near-interface H interstitial at Al2O3 on Al0.25Ga0.75N(0001), in a-Al2O3, 2.4 Å from interface 1 with the Ga face (0001) of Al0.25Ga0.75N, relaxed with 1 O bond(s) at charge +1 and 3 Al bond(s) at charge -1
functional: r²SCAN
remark: one site in one model; shallow levels aren't counted; its depth differs with its charge
stable charge state at the VBM of Al0.25Ga0.75N: 1 e
equilibrium charge state with EF at the conduction band edge of Al0.25Ga0.75N: -1 e

interstitial O in amorphous InGaZnO4 of low density (5.53 g/cm³), at a site where it rests at charge 0 as a peroxide ion, with O bonded to Ga at 1.86 Å, and O bonded to Zn at 2.12 Å, Zn at 2.14 Å, In at 2.22 Å
functional: HSE06
remark: a learned potential made the glass; not checked against measurements, and a related check on crystals missed; the RPA puts such levels lower in energy; one site in one model
(0/2-) transition level below the conduction band: 0.67 eV

unsupported (100) nanosheet comprising 2 cationic layers of orthorhombic Pca21-Hf0.5Zr0.5O2, clean slab, polar axis along c, alternating Hf/Zr layers, in-plane lattice constants optimized, areas and face polarity labels taken from the as-cut slab
functional: one-shot HSE06 on r2SCAN+rVV10 orbitals and geometries
remark: not checked against measurements
parent-crystal ΔE vs. bulk monoclinic (P21/c): 66.1 meV per cation

amorphous In-Ga-Zn oxide (In:Ga:Zn = 3:1:1), Zn atom (bonded to 4 O; 3.40 Å from the defect) at interstitial H (charge -1; as H on metal; nearest metals In at 1.9 Å, In at 2.0 Å, In at 2.7 Å, Zn at 2.9 Å and In at 3.2 Å)
functional: r²SCAN
remark: not checked against measurements; a learned potential made the glass; usually not the lowest form at this charge; includes a lasting rearrangement of the glass; without the cell's charged background, about 0.2 eV higher per unit of positive charge; with the core hole its sign may differ
initial-state contribution to the Zn 1s binding energy shift from the average over Zn atoms in the defect-free film: -0.46 eV
initial-state ΔBE(Zn 1s) vs. the same atom without the defect: -0.02 eV

α-cristobalite SiO2(101) with 4.9 Q³ silanols/nm², C atom (in C6H19AlN3; bonded to 3 H and N; C-N 1.44 Å; one of 4 alike) of reacted Al(NMe2)3 (turned into C6H19AlN3 (with H from the slab, on O)), coverage = 0.61/nm2
functional: r2SCAN ΔSCF on r2SCAN+rVV10 geometries
remark: its lab check passed, but had no case like this; other products may be lower
C 1s core-level binding energy (CLBE, from the surface's pre-adsorption vacuum level, aligned to one measured peak): 291.18 eV

α-Al2O3 (R-3c), N on O's site next to a vacancy of O, charge 0, spin 1/2, about C1 symmetry, nucleus: O with 4 Al at 1.86 to 1.99 Å, 1.94 Å from the atom with the most spin, mean of 2 alike
functional: r2SCAN on HSE06 geometries
electric quadrupole interaction constant eQV_zz/h of O-17: 1.82 MHz
spin density integrated over the atom's Voronoi cell: 0.035 electrons

SiO2 (amorphous, Si:OH = 6:1, model formula Si36O75H6), one HCl molecule, at rest in the lowest-energy site of one cell, centered 3.1 Å from the nearest atom of the pristine glass, shortest contact H–O 1.87 Å
functional: r2SCAN+rVV10
remark: the glass is a bond-switching model
net Bader charge on the molecule: 0.00 e
intramolecular bond distance: 1.295 Å
maximum displacement d_max of any glass atom: 0.06 Å
glass strain energy: 0.03 eV

gas-phase reaction GeMe3(O2CH) → GeHMe3 + CO2
functional: ωB97M-V//PBE0-D3(BJ)
remark: not checked against measurements
reaction enthalpy ΔHr at T = 298 K: 44.6 kJ/mol
Gibbs energy change on reaction at 298 K and 1 bar: 4 kJ/mol
Gibbs energy change on reaction at 500 K and 1 bar: -24 kJ/mol
Gibbs energy change on reaction at 700 K and 1 bar: -53 kJ/mol